Computed values

Calculations on Ni(CO)4* → Ni(CO)3* + CO* on NiSi2(111) with Si termination and a CO precoverage of 5.2 per nm² (cell cross-section 1.15 nm^2) with rev-vdW-DF2 (remark: the surface itself rearranges) yield a dTS(Ni-C), breaking bond of 2.33 Å, an abs(ν_imag) at the TS, rigid slab of 118 1/cm, a q_ads(TS), net Bader charge of -1.00 e and a ZPVE correction to the forward barrier height of -0.05 eV.
Calculations on H interstitial (H_i) near the interface, m-ZrO2(001) on a-SiO2 (0.4 Å into amorphous SiO2 from interface 1, bonded to 1 O at charge +1 and to 2 Zr at charge -1, EF at the VBM of monoclinic ZrO2, H2 molecule reference) with HISS (remark: one site in one model; its depth differs with its charge; not checked against measurements) yield a formation energy, charge state -1 of 5.40 eV.
With r2SCAN+rVV10, we obtain for a gain peak (mostly the Si-H stretch of SiH bonded to Ge and two Si) in the infrared difference spectrum (after less before, reacting groups only, field normal to the surface, 20 cm-1 line width) of the step BH3(g) → BH2* + H* (at two bonded surface atoms (bare Ge and bare Ge)) on otherwise hydrogen-terminated Si(110) surface (supercell cross-section 1.3 nm²) (remark: not checked against measurements; the product may have lower forms) an IR intensity gain per cell, expressed as a single line of equal peak height of 7.6 km/mol.
Calculations on an O atom (bonded to 1 In and 2 Zn; 3.14 Å from the defect) at an O vacancy with one H 3.6 Å away (charge -1; as H on metal; the missing O was bonded to 1 In and 3 Zn; the metals nearest to the vacant site are In at 2.0 Å, Zn at 2.1 Å, In at 2.4 Å, In at 2.6 Å and Zn at 3.1 Å) in amorphous In-Zn oxide (In:Zn = 1:1) with HSE06 on r2SCAN geometries (remark: such values missed their lab check; a learned potential made the glass; it may ionize in a larger cell; metals trap two of the electrons, and in HSE06 such forms are almost never as stable as charge +1) yield a nuclear quadrupole coupling constant C_Q of ¹⁷O of 4.24 MHz.
Calculations on an Al–Ta defect pair (Al_Hf–Ta_Hf) in monoclinic HfO2 (most stable configuration of each charge state) with DD-r2SCAN (remark: the supercell may bias an open shell's anisotropy; not checked against measurements) yield a dE_f/dε_∥ ((001) biaxial strain, tension positive, charge state -1, EF = E_VBM) of 225 meV/% and a strain coefficient of the formation energy for uniaxial stress along [100], tension positive, charge state q = -1, EF = VBM of -9 meV/%.
With r2SCAN + T-matrix and Boltzmann transport, we obtain for a Sc dopant on an In site (Sc_In) in cubic In2O3 (In site with C2 symmetry, charge state +2, free-carrier scattering neglected, defect concentration 1 × 10²⁰ cm⁻³) (remark: this method missed its lab check on dopants that give free carriers) a mean inverse phonon lifetime at 0.5 THz from the defect mass difference alone of 0.0057 ns⁻¹, a mean inverse phonon lifetime at 1 THz from the defect mass difference alone of 0.086 ns⁻¹, a mean inverse phonon lifetime at 1.5 THz from the defect mass difference alone of 0.42 ns⁻¹, a mean inverse phonon lifetime at 2 THz from the defect mass difference alone of 1.3 ns⁻¹, a mean inverse phonon lifetime at 3 THz from the defect mass difference alone of 6.8 ns⁻¹ and a mean inverse phonon lifetime at 4 THz from the defect mass difference alone of 26 ns⁻¹.
With r2SCAN+rVV10, we obtain for a top Ge atom (originally bonded to 5 O) carrying 2 HCOO (the surface has 2 H on its O atoms) on bare rutile GeO2(110) (1.43 nm² cell) (remark: a state may be metastable; sensitive to the slab's thickness) a Bader net atomic charge (NAC) of Ge of 2.52 e, a total ligand charge by Bader partitioning of -1.29 e, an outward displacement of the Ge atom of 0.71 Å, a shortest Ge–surface bond length of 1.87 Å and a CN of Ge to the surface (remaining bonds, excluding ligands) of 4.
Calculations on Li on Ga's site in β-Ga2O3 (C2/m) (charge -1, spin 1/2, on the Ga site with 4 O at a mean 1.84 Å, about Cs symmetry, nucleus: Ga with 4 O at 1.83 to 1.86 Å, 4.27 Å from the atom with the most spin) with DFT-HSE06 (remark: the isotropic part lacks core polarization) yield a smallest-magnitude principal value of the ⁶⁹Ga hyperfine tensor of -3.18 MHz, a gallium-69 hyperfine parameter along the principal axis of second-strongest coupling of -3.70 MHz and a largest-magnitude principal value of the ⁶⁹Ga hyperfine tensor of -4.03 MHz.
With r2SCAN+rVV10, we obtain for a P interstitial defect (P_i) in ordered Mg0.5Zn0.5Se (P-4m2, No. 115) (chemically ordered alloy) a shortest P–Zn bond length, q = +1 of 2.25 Å, a shortest P–Se bond length, q = 0 of 2.23 Å and a shortest P–Zn bond length, q = -1 of 2.23 Å.
Calculations on solid Hf(C6H6NO)2(OtBu)2 (C6H6NO has SMILES [O-]Cc1ccccn1) (molecular solid, P21/c, 8 f.u. per primitive cell, assumed isostructural with the titanium analogue) with r2SCAN-D4//rev-vdW-DF2 (remark: the same calculation in rev-vdW-DF2 missed its lab check on differences between like compounds) yield a static-lattice sublimation energy of 144.3 kJ mol⁻¹, a sublimation enthalpy at 298 K from the static energy with a −2RT correction of 139.4 kJ mol⁻¹ and a dispersion component (D4) of the static energy of sublimation of 83.5 kJ mol⁻¹.
Calculations on an In atom (bonded to 5 O; 3.61 Å from the defect) at an O vacancy (charge 0; the missing O was bonded to 2 In and 1 Zn; nearest metals In at 1.8 Å, Zn at 2.0 Å, In at 2.1 Å, In at 3.5 Å and Ga at 3.5 Å) in amorphous oxide with a metal composition of In:Ga:Zn = 4:2:3 with DFT-r2SCAN (remark: such values missed their lab check, which had only other elements; a learned potential made the glass; the sign means little, as η is near 1) yield an indium-115 quadrupolar coupling C_Q of 178 MHz and an EFG tensor asymmetry of 0.95.
With RPBE, we obtain for the arsenic dangling bond backed by two gallium atoms in the vicinity of the interface of Al2O3 with arsenic-terminated GaAs(001) (0.7 Å into the GaAs from interface 1, the upper As-terminated (001) face of GaAs against Al2O3, total charge 0, reaction: among the atoms of As-H + HF, a step that breaks As-H and F-H and forms As-As and H-H) (remark: one path at one site in one model; the start was held apart, and is no minimum; not checked against measurements) an E_rel of the initial state (ref. charge-neutral passivated site alone and free HF) of 0.43 eV.
With PBEsol on HSE06 geometries, we obtain for Ti on Si's site next to interstitial F in 4H-SiC (P63mc) (4H polytype, charge 0, spin 1/2, on the quasi-cubic site of Si, about Cs symmetry, nucleus: C with 4 Si at 1.88 to 1.90 Å, 5.05 Å from the atom with the most spin) (remark: this charge is never the stable one) an isotropic ¹³C hyperfine coupling constant of 18.3 MHz, a b(¹³C) (where A∥ = a + 2b) of 1.14 MHz and a Voronoi spin population of the atom of 0.013 electrons.
With rev-vdW-DF2, we obtain for HCN on Al/Co-terminated CoAl(110) with 3.3 preadsorbed AlCl per nm² (cell cross-section 0.91 nm^2) a minimum adsorbate–surface C–Co distance of 2.02 Å, a minimum adsorbate–surface C–Al distance of 2.17 Å, a minimum adsorbate–surface N–Al distance of 1.85 Å, a minimum adsorbate–surface N–Co distance of 1.99 Å, an intra-adsorbate C–H bond length of 1.10 Å and an intra-adsorbate C–N bond length of 1.31 Å.
With PBEsol on HSE06 geometries, we obtain for a Ge–Ge defect pair (Ge_Zr–Ge_Zr) in monoclinic ZrO2 (P21/c, No. 14) (charge state -1, total spin 1/2, approximate point group C1) (remark: this charge is never the stable one) a sum of Ge atomic spin populations of 0.42 electrons, a sum of O atomic spin populations of 0.51 electrons and a sum of Zr atomic spin populations of 0.06 electrons.
Calculations on a Si dangling bond with mixed back-bonding (two C, one N) near nitrided-SiO2-covered 4H-SiC(11-20) (0.6 Å into the 4H-SiC from interface 1, total charge 0, reaction: Si• + H2O → Si-OH + H) with RPBE (remark: one path at one site in one model; the bonds that change differ from those named; not checked against measurements) yield a reverse barrier of 0.61 eV.
With r2SCAN+rVV10 on rescaled PBEsol geometries, we obtain for the densely packed step exposing a triangular microfacet (step B) on the (111) facet of Co (Fm-3m, No. 225) (vicinal model: unreconstructed (553), single-height steps, terrace width = 9.2 Å) (remark: such dipoles came out smaller than the few measured ones) a step-induced dipole moment μ per edge repeat (μ > 0 lowers the work function) of 0.215 D.
Calculations on an O atom (bonded to 3 In and 1 Zn; 3.00 Å from the defect) at an O vacancy holding one H (charge -1; as H on metal; the missing O was bonded to 2 In and 1 Ga; nearest metals In at 2.0 Å, Ga at 2.2 Å, In at 2.3 Å, In at 3.4 Å and Ga at 3.6 Å) in amorphous oxide with a metal composition of In:Ga:Zn = 3:1:1 with DFT-r2SCAN (remark: not checked against measurements; a learned potential made the glass; metals trap two of the electrons, and in HSE06 such forms are almost never as stable as charge +1; without the cell's charged background, about 0.2 eV higher per unit of positive charge; with the core hole its sign may differ) yield an initial-state contribution to the O 1s binding energy shift from the average over O atoms in the defect-free film of -0.09 eV and an initial-state ΔBE(O 1s) vs. the same atom without the defect of -0.04 eV.
With DFT-PBEsol, we obtain for a cluster of 4 In atoms on α-cristobalite SiO2(101) terminated by 2.4 OSi(CH3)3 and 2.4 OH groups per square nanometer (not reacted with the substrate) (remark: the same calculation in r2SCAN+rVV10 missed its lab check; may include a change of the surface itself; an atom lies within the surface; the flat form isn't level) a heaped or upright minus flat-lying energy difference of 0.00 eV.
With ωB97M-V//r2SCAN+rVV10, we obtain for the reaction Mg* + F* + NH3(g) → Mg(NH2)* + HF(g) at a top Mg atom (originally bonded to 5 F) on (110) facet of MgF2 (1.58 nm^2 surface supercell) (remark: not checked against measurements; a state may be metastable) a reaction energy for uptake of the ligand of 1.76 eV.
With DFT-r2SCAN, we obtain for a Ga atom (with a share of the trapped electrons; neighbours O at 1.89, 2.00 and 2.04 Å; nearest metal Ga at 2.83 Å; 1.51 Å from the defect) at an O vacancy (charge 0; the missing O was bonded to 4 Ga; nearest metals Ga at 1.5 Å, Ga at 2.0 Å, Ga at 2.3 Å, Ga at 2.4 Å and Ga at 3.3 Å) in amorphous In-Ga-O with In:Ga = 1:5 (remark: not checked against measurements; a learned potential made the glass; with the core hole its sign may differ) an initial-state contribution to the Ga 1s binding energy shift from the average over Ga atoms in the defect-free film of -0.08 eV and an initial-state ΔBE(Ga 1s) vs. the same atom without the defect of -0.26 eV.
Calculations on the aqueous cleavage of the Si-O bond of SiH3-OH by water (3 further explicit waters, in pure water, associative path) with LC-ωPBE-D3(BJ)/SMD//B3LYP-D4 (remark: this method missed its lab check) yield a Gibbs free energy barrier at 25 °C (largest rise from the reactants or any preceding minimum) of 90.5 kJ mol⁻¹ and a base-10 logarithm of the per-bond Eyring rate (s⁻¹) in neat water at 25 °C of -3.1.
Calculations on diffusion of the pair of substitutional Cl and a vacancy on Ru sites along the Σ3 (112)[1-10] symmetric tilt grain boundary in CsCl-type RuAl with DFT-r2SCAN (remark: not checked against measurements; a path might leave an antisite behind) yield an energy barrier to migration along [1-10] of 2.93 eV, an energy barrier to migration along [11-1] of 3.15 eV, a lowest-direction migration energy relative to bulk of 0.64 eV and a migration barrier in the easiest direction minus the bulk's, plus the segregation energy of -0.88 eV.
With RPBE at r2SCAN's lattice, we obtain for C on N's site next to interstitial H in BN (F-43m) (charge 0, Cs symmetry, local vibrational mode: the highest of 2, mainly a stretch of C-H) a harmonic vibrational frequency of 3103 1/cm.